| crystal | system | functional | remark | energy of the transition state with respect to the separated reactants (free molecule and glass) [eV] |
|---|---|---|---|---|
| amorphous LaAlO3 network | reaction Al-O + NH3 → Al-NH2 + H-O of one molecule with one Al-O bond, for one 1.78 Å Al–O bond chosen for a low-energy transition state, attacked Al bonded to 4 O, leaving O bonded to 2 Al and 2 La at 99°, 109° and 136° to that bond | rev-vdW-DF2 on r2SCAN+rVV10 geometries | barely checked against measurements; a learned potential made the glass; other bonds change too; probably about 0.2 eV too low, to judge by coupled cluster on molecules; the search is unsure in glasses with a metal; includes a lasting rearrangement of the glass | 0.64 |